Simulation summary

With optB88-vdW//r2SCAN+rVV10, we obtain for H2 adsorbed on wurtzite CoO(0001) with 5.7 bridging OH per nm² (a model of cobalt's native oxide), carrying the product of O-H* + RuCpEt(CO)2 → O-RuEt(CO)2* + CpH (in-plane cell area 1.40 nm²) (remark: not checked against measurements; this method nearly closes the oxide's gap) a molecular adsorption energy (negative if bound) of -0.09 eV.

With rev-vdW-DF2//r2SCAN+rVV10, we obtain for bis(cyclopentadienyl)dimethylhafnium adsorbed on a full inhibitor layer of 3-hexyne (bound by hexyne → C6H9* + ½ H2; 2.7 per nm²), less one molecule per cell, on Cu(111) (clean surface) (in-plane cell area 1.48 nm²) (remark: not checked against measurements) a molecular adsorption energy (negative if bound) of -0.86 eV.

With r2SCAN+rVV10, we obtain for tricarbonyl(trimethylenemethane)ruthenium adsorbed on a full inhibitor layer of phenol (bound by phenol → C6H5O* + H*; 1.7 per nm²), less one molecule per cell, on amorphous Si3N4 with 4.3 NH2 and 4.3 NH per 100 Å² of surface (in-plane cell area 1.16 nm²) (remark: not checked against measurements; one patch of a glass that a learned potential made; the slab has a lower form) a molecular adsorption energy (negative if bound) of -0.74 eV.

With r2SCAN+rVV10, we obtain for MoCl5 adsorbed on a full inhibitor layer of trichloro(propyl)silane (bound by Si(nPr)Cl3 → SiC3H7Cl2* + Cl*; 1.7 per nm²) on bare (100) face of TiN (in-plane cell area 1.78 nm²) (remark: not checked against measurements) a molecular adsorption energy (negative if bound) of -3.35 eV.

Calculations on hydridodimethylaluminium adsorbed on a full inhibitor layer of (dimethylamino)trimethylsilane (bound by SiMe3(NMe2) + H* → SiC3H9* + C2H7N; 0.7 per nm²) on methylated amorphous SiO2 (a model of SiOCH), with 2.8 Si-CH3 and 1.4 OH per nm² (1.45 nm² cell) with ωB97M-V//r2SCAN+rVV10 (remark: not checked against measurements; one patch of a glass that a learned potential made; the slab may have a lower form) yield a molecular adsorption energy (negative if bound) of -0.91 eV.

Calculations on MoCl5 adsorbed on a full inhibitor layer of benzoic acid (bound by PhCOOH → C7H5O2* + ½ H2; 2.0 per nm²), less one molecule per cell, on W(110) (clean surface) (in-plane cell area 1.48 nm²) with rev-vdW-DF2//r2SCAN+rVV10 (remark: not checked against measurements) yield a molecular adsorption energy (negative if bound) of -6.26 eV.

With optB88-vdW//r2SCAN+rVV10, we obtain for bis(acetylacetonato)dioxomolybdenum adsorbed on Ru(0001) (clean surface) (in-plane cell area 1.57 nm²) (remark: not checked against measurements; a bond of the adsorbed molecule is much longer than in the gas) a molecular adsorption energy (negative if bound) of -3.15 eV.

Calculations on MoO2Cl2 adsorbed on a full inhibitor layer of ethanol (bound by EtOH + OH* → C2H5O* + H2O; 3.4 per nm²) on model native oxide of Mo: a-MoO3, 4.1 OH nm⁻² (in-plane cell area 1.46 nm²) with rev-vdW-DF2//r2SCAN+rVV10 (remark: not checked against measurements; one patch of a glass that a learned potential made) yield a molecular adsorption energy (negative if bound) of -0.64 eV.